DFT results

Cd2UTcO8 (space group Cmmm) was studied in r2SCAN shifted to the HSE06 gap, where its refractive index n_a at 589 nm equals 2.86, its refractive index n_b at 589 nm equals 2.35 and its index of refraction along c at a wavelength of 589 nm equals 2.77.
Within r2SCAN shifted to the HSE06 gap, BaVS3 (space group Cmc21) is found to have a refractive index n_a at 589 nm of 2.81, a refractive index n_b at 589 nm of 3.26 and an index of refraction along c at a wavelength of 589 nm of 3.62.
Within r2SCAN+rVV10 shifted to the HSE06 gap, Cu2Al2Te3S (space group C2, monoclinic) is found to have a refractive index n_b at 589 nm of 3.01, a principal index of refraction at λ = 589 nm with vibration direction 16° from c of 3.04 and a principal refractive index at 589 nm (42° from a) of 3.06.
K3PrHo2Te6 (space group C2/m) was studied in r2SCAN+rVV10 shifted to the HSE06 gap, where its refractive index n for 589 nm light polarised normal to (001) equals 2.58, its refractive index n_b at 589 nm equals 2.91 and its refractive index n_a at 589 nm equals 2.91.
Within r2SCAN+rVV10 shifted to the HSE06 gap, LiReO2F4 (space group P-421m) is found to have a refractive index at 589 nm (E ⊥ c) of 1.85 and an index of refraction along c at a wavelength of 589 nm of 1.83.
Within r2SCAN+rVV10 shifted to the HSE06 gap, BaY2Se4 (space group Pnma) is found to have a refractive index n_a at 589 nm of 2.61, a refractive index n_b at 589 nm of 2.67 and an index of refraction along c at a wavelength of 589 nm of 2.66.
KLiTcBr6 (space group P-31c, trigonal) was studied in r2SCAN+rVV10 shifted to the HSE06 gap, where its refractive index at 589 nm (E ⊥ c) equals 2.14 and its index of refraction along c at a wavelength of 589 nm equals 2.08.
NaNpSn2Cl8 (space group P-1, triclinic) was studied in r2SCAN+rVV10 shifted to the HSE06 gap, where its principal refractive index at 589 nm (34° from a) equals 1.89, its n(589 nm) at 42° from the b axis equals 1.93 and its principal index of refraction at λ = 589 nm with vibration direction 35° from c equals 1.98.